La2AgCu in Pmn21 / HISS+SOC / calculated band gap 0.00 eV
(112̄0)-oriented GaMnInF₆ surface in P312, trigonal, 8.1 Å slab / HISS / calculated band gap 5.14 eV
(0 0 1)-oriented Au₅Pd₄Sc surface in P1̄, triclinic, 12.1 Å slab / HSE06 / calculated band gap 0.00 eV
In4PAsBiSb in Pm / PBEsol+D3 / calculated band gap 0.00 eV